Relaxed structures from a DFT study of these cases:
- bulk wurtzite Al0.67Sc0.33N; ordered alloy with zigzag chains of the rarer cation, stress-free
- bulk fcc Pt; stress-free
- a shorted capacitor of wurtzite Al0.67Sc0.33N (0001) between Pt(111) electrodes; 8 cation planes thick, ordered alloy with zigzag chains of the rarer cation, fcc Pt strained to fit the film, abrupt single-domain model

They can include metastable forms, forms that only their symmetry keeps from distorting, and reference structures, such as a clean host or a free molecule. Many lattices were held, and may come from another functional. Learned potentials proposed many of the starting structures, and made any amorphous part.

A periodic stack of film and electrode (16 Al, 4 Mo, 24 N, 16 Pt and 8 Sc atoms), relaxed in r2SCAN+rVV10 with its third lattice vector free:
68
Lattice="5.6364 0 0 -2.8182 4.9051 0 0.5571 0.8148 31.5236" pbc="T T T"
Al 2.825 1.68 0.003
Al 0.006 3.244 0.003
N 2.9 1.788 1.887
N 0.082 3.131 1.887
N 2.672 4.913 2.006
Sc -0.891 4.912 2.366
Al 4.686 1.675 2.453
Al 1.868 3.245 2.453
N 4.613 1.779 4.341
N 1.795 3.138 4.341
N -0.801 4.911 4.542
Al 2.832 1.689 4.926
Al 0.014 3.228 4.926
Sc 2.75 4.911 4.858
N 2.91 1.789 6.813
N 0.091 3.127 6.813
N 2.675 4.91 7.028
Sc -0.868 4.91 7.311
Al 4.685 1.69 7.412
Al 1.867 3.226 7.411
N 4.606 1.789 9.293
N 1.788 3.126 9.292
N -0.795 4.91 9.492
Sc 2.75 4.91 9.784
Al 2.83 1.688 9.886
Al 0.012 3.227 9.886
N 2.907 1.791 11.766
N 0.089 3.126 11.765
N 2.671 4.911 11.977
Sc -0.867 4.911 12.257
Al 4.68 1.693 12.363
Al 1.862 3.224 12.363
N 4.6 1.802 14.246
N 1.781 3.118 14.245
N -0.783 4.912 14.438
Sc 2.75 4.912 14.698
Al 2.829 1.688 14.846
Al 0.012 3.232 14.85
N 2.899 1.806 16.742
N 0.084 3.115 16.749
N 2.619 4.912 16.832
Al 4.681 1.662 17.324
Al 1.868 3.258 17.316
Sc -0.925 4.913 17.272
Mo 2.049 4.952 19.815
Mo 3.36 2.398 19.873
Mo 0.439 2.544 19.868
Mo -0.865 4.945 20.047
Pt 3.384 0.843 22.048
Pt 0.512 0.88 22.048
Pt 1.931 3.305 22.003
Pt -0.902 3.286 22.056
Pt 3.331 2.481 24.348
Pt -0.88 4.945 24.349
Pt 1.939 4.925 24.341
Pt 0.528 2.502 24.351
Pt 4.705 1.645 26.572
Pt 1.953 1.721 26.611
Pt 0.535 4.132 26.649
Pt 3.397 4.074 26.583
Pt 0.503 0.833 28.626
Pt -0.796 3.156 28.935
Pt 2.026 3.407 28.94
Pt 3.155 0.808 29.027
N -0.512 2.674 30.951
N 2.308 3.883 30.956
N 2.658 0.825 31.149
Sc 6.142 0.825 31.278

A periodic stack of film and electrode (16 Al, 4 Mo, 24 N, 16 Pt and 8 Sc atoms), relaxed in r2SCAN+rVV10 with its third lattice vector free:
68
Lattice="5.6364 0 0 -2.8182 4.9051 0 -0.0851 0.9798 31.4029" pbc="T T T"
N 3.008 1.858 1.769
N 0.182 3.079 1.759
N 2.717 4.925 2.092
Sc -0.79 4.923 2.288
Al -0.887 1.712 2.473
Al 1.93 3.231 2.464
N -0.971 1.819 4.324
N 1.845 3.122 4.317
N -0.707 4.923 4.43
Sc 2.834 4.922 4.812
Al 2.89 1.687 4.944
Al 0.073 3.255 4.946
N 2.959 1.791 6.811
N 0.141 3.156 6.812
N 2.739 4.926 6.953
Al 4.746 1.695 7.423
Al 1.929 3.252 7.423
Sc -0.824 4.926 7.387
N 4.672 1.798 9.297
N 1.854 3.152 9.297
N -0.741 4.928 9.51
Al 2.894 1.711 9.932
Al 0.076 3.24 9.933
Sc 2.804 4.927 9.887
N 2.976 1.814 11.802
N 0.159 3.139 11.802
N 2.731 4.929 12.007
Sc -0.802 4.929 12.346
Al 4.747 1.711 12.446
Al 1.929 3.243 12.448
N 4.673 1.812 14.316
N 1.856 3.143 14.32
N -0.719 4.929 14.456
Sc 2.832 4.933 14.847
Al 2.893 1.692 14.944
Al 0.073 3.259 14.942
N 2.955 1.786 16.822
N 0.138 3.162 16.819
N 2.723 4.935 16.961
Al 1.931 3.261 17.435
Al 4.741 1.698 17.464
Sc -0.83 4.921 17.5
Pt -1.104 2.652 19.824
Pt 1.724 2.679 19.866
Pt -2.505 5.133 19.875
Pt 0.327 5.12 19.932
Pt 0.297 1.824 22.178
Pt 3.127 1.835 22.189
Pt -1.104 4.283 22.174
Pt 1.731 4.271 22.19
Pt 4.529 0.986 24.447
Pt 0.301 3.442 24.423
Pt 3.124 3.455 24.438
Pt 1.717 1 24.457
Pt 4.526 2.64 26.721
Pt 1.75 2.623 26.759
Pt -2.5 5.125 26.755
Pt 0.31 5.06 26.76
Mo 1.773 1.012 28.922
Mo 4.515 0.979 28.865
Mo 0.325 3.391 28.856
Mo 3.086 3.563 28.871
N 4.5 2.752 30.485
N 1.701 4.177 30.559
N 1.927 1.01 31.171
Al 2.739 2.666 31.328
Al -0.079 4.259 31.316
Sc 5.514 1.021 31.363
